DFT results

Q: What does PBEsol give for PdNi5 (P-62m)?
A: The volume is 11 Å³ per atom.

Q: What does PBEsol+SOC give for Nb2CrFe2Ru (C2/m)?
A: The magnetic moment is 0.2 μB per atom.